Computed values

Ca₃Pd₂In₉ (Immm) by DFT-r2SCAN -> states at the Fermi level 0.28 per eV per atom
CaLaMg₂Sn₂ (P3̄m1) by DFT-r2SCAN -> states at the Fermi level 0.35 per eV per atom
Y₂Rh₄ZnGe₃ (P4̄m2) by DFT-r2SCAN -> states at the Fermi level 0.64 per eV per atom
Ti₃CrRh₂ (P4/mmm) by DFT-r2SCAN -> states at the Fermi level 0.64 per eV per atom
Li4CaIn8 (I4/mmm) by DFT-r2SCAN -> states at the Fermi level 0.34 per eV per atom
Ti₂AuSn (P4/mmm) by DFT-r2SCAN -> states at the Fermi level 0.33 per eV per atom
TaRhIrPd (Pmmm) by DFT-r2SCAN -> states at the Fermi level 0.75 per eV per atom
TaNb₂Fe (I4/mmm) by DFT-r2SCAN -> states at the Fermi level 0.71 per eV per atom